Fe2CrO4 (#36)
functional: r²SCAN+U
formation energy: -1.81 eV per atom

LaAc3Te6 (R-3c)
functional: r²SCAN+D4
formation energy: -1.85 eV per atom

Pd2As (#189)
functional: DFT-r2SCAN
formation energy: -0.36 eV per atom

La2Rh7 (#166)
functional: DFT-r2SCAN
formation energy: -0.48 eV per atom

Ba2ThO4 (Pbam)
functional: r²SCAN+rVV10
formation energy: -3.45 eV per atom

K3RhO3 (#2)
functional: DFT-r2SCAN
formation energy: -1.29 eV per atom

Rb5Nb4VO15 (#6)
functional: r²SCAN+rVV10
formation energy: -2.70 eV per atom

SrAgTeF (#129)
functional: r²SCANh
formation energy: -2.20 eV per atom

FeSc(BO3)2 (#148)
functional: DFT-PBE
formation energy: -2.38 eV per atom

V2SbS4Cl3 (#143)
functional: DFT-r2SCAN
formation energy: -1.00 eV per atom

LuMnSi2 (#63)
functional: DFT-r2SCAN
formation energy: -0.59 eV per atom

PtAu7In2 (#38), spin-unpolarized
functional: DFT-r2SCAN
formation energy: -0.14 eV per atom